- homogeneous gas reaction in which TaBr₅ and SiH₂Cl₂ swap ligands to yield TaHBr₄ and SiHBrCl₂: PW6B95-D3(BJ)//ωB97X-D3(BJ) (remark: not checked against measurements) singlet TS enthalpy relative to isolated reactants (T = 298 K) 53.7 kJ/mol
- MoO₂Cl₂ + NH₃ → MoO(NH₂)(OH)Cl₂ (addition, gas phase): PBE0-D3(BJ)//ωB97X-D3(BJ) (remark: not checked against measurements) singlet TS enthalpy relative to isolated reactants (T = 298 K) 85.9 kJ/mol
- the gas-phase reaction RuCpEt(CO)2 + HF → RuEtF(CO)2 + CpH: ωB97M-V//PBE0-D3(BJ) (remark: not checked against measurements; the saddle lies below the separated products; the barrier from the reactants' complex may be much higher) enthalpy of activation at 298 K (one step, relative to separated reactants) 109.1 kJ/mol, Gibbs free energy of activation at 298 K and 1 bar (one step, relative to separated reactants) 152 kJ/mol, Gibbs free energy of activation at 500 K and 1 bar (one step, relative to separated reactants) 182 kJ/mol, Gibbs free energy of activation at 700 K and 1 bar (one step, relative to separated reactants) 213 kJ/mol
- gas-phase reaction HfCp2Cl2 + B(OH)(OSiH3)2 → Hf(OB(OSiH3)2)Cp2Cl + HCl, second reactant: a molecular model of boron's hydroxyl; surface modeled: silica: PBE0-D3(BJ)//ωB97X-D3(BJ) (remark: not checked against measurements; the saddle lies below the separated products) singlet TS enthalpy relative to isolated reactants (T = 298 K) 19.6 kJ/mol
- the gas-phase ligand exchange Zn(CH3)2 + SiH2Cl2 → Zn(CH3)Cl + SiH2ClCH3: PBE0-D3(BJ)//ωB97X-D3(BJ) (remark: not checked against measurements) singlet TS enthalpy relative to isolated reactants (T = 298 K) 86.9 kJ/mol
- gas-phase reaction Zr(vinyl)(OMe)3 → ZrH(OMe)3 + C2H2: PBE0-D3(BJ) (remark: not checked against measurements) one-step activation enthalpy at 298 K 198.6 kJ/mol, ΔS‡ (298 K, 1 bar), one step -4 J/(mol K)
- the gas-phase reaction Lu(NMe2)3 → LuH(NMe2)2 + MeN=CH2: PBE0-D3(BJ) (remark: not checked against measurements; the saddle lies below the separated products) one-step activation enthalpy at 298 K 100.2 kJ/mol, ΔS‡ (298 K, 1 bar), one step 0 J/(mol K)
- gas-phase reaction Al(CH3)2Cp → Al(CH3) + cyclo[CH(CH3)CHCHCHCH]: r²SCAN+rVV10//PBE0-D3(BJ) (remark: the same calculation in ωB97M-V missed its lab check on main-group barriers) ΔH‡(298 K), single step 296.9 kJ/mol
- gas-phase reaction Al(Me-amd)(C2H5)2 → AlH(Me-amd)(C2H5) + C2H4, Me-amd: N,N'-dimethylacetamidinate: optB88-vdW//PBE0-D3(BJ) (remark: the same calculation in ωB97M-V missed its lab check on main-group barriers) ΔH‡(298 K), single step 181.8 kJ/mol
- gas-phase reaction CoCp(CO) + SiF(OH)(OSiH3)2 → CoH(OSiF(OSiH3)2)Cp(CO), second reactant: a molecular model of a silanol beside a fluoride; surface modeled: silica: PW6B95-D3(BJ)//ωB97X-D3(BJ) (remark: not checked against measurements) TS enthalpy relative to isolated reactants (triplet surface, T = 298 K) 107.1 kJ/mol
- gas-phase abstraction Ir(MeCp)(cod) + H → Ir(cyclo[CH2CH2CHCHCH2CHCHCH])(MeCp) + H2, cod: 1,5-cyclooctadiene: ωB97M-V//ωB97X-D3(BJ) (remark: this method missed its lab check on activation energies) ΔH‡(298 K) relative to separated reactants on the doublet surface 15.7 kJ/mol
- gas-phase CH₃OH oxidative addition at (TMM)Ru(CO)₂ forming (TMM)RuH(CH₃O)(CO)₂, tmm: trimethylenemethane: PBE0-D3(BJ)//ωB97X-D3(BJ) (remark: the same calculation in ωB97M-V missed its lab check on activation energies) singlet TS enthalpy relative to isolated reactants (T = 298 K) 89.3 kJ/mol
- the gas-phase reaction Al(N(CH3)2)2(dmap) → AlH(N(CH3)2)(dmap) + CH3NCH2, dmap: 1-dimethylamino-2-propoxide: optB88-vdW//PBE0-D3(BJ) (remark: the same calculation in ωB97M-V missed its lab check on main-group barriers) ΔH‡(298 K), single step 191.3 kJ/mol
- gas-phase reaction Al(CH3CH(CH2)CH3)2(Me-amd) → Al(CH3NC(CH2)NCH3)(CH3CH(CH2)CH3) + CH3CH(CH3)CH3, Me-amd: N,N'-dimethylacetamidinate: r²SCAN-D4//PBE0-D3(BJ) (remark: the same calculation in ωB97M-V missed its lab check on main-group barriers) ΔH‡(298 K), single step 230.5 kJ/mol
- gas-phase reaction CoCp(CO)2 + Si(OH)4 → Co(OSi(OH)3)(CO)2 + CpH, second reactant: a molecular model of a silanol, in a model with no Si-H; surface modeled: silica: PW6B95-D3(BJ)//ωB97X-D3(BJ) (remark: not checked against measurements) TS enthalpy relative to isolated reactants (triplet surface, T = 298 K) 92.0 kJ/mol
- the gas-phase reaction SiH2Br2 + HF → SiH2FBr + HBr: ωB97M(2)//PBE0-D3(BJ) (remark: not checked against measurements; the barrier from the reactants' complex may be much higher) enthalpy of activation at 298 K (one step, relative to separated reactants) 102.9 kJ/mol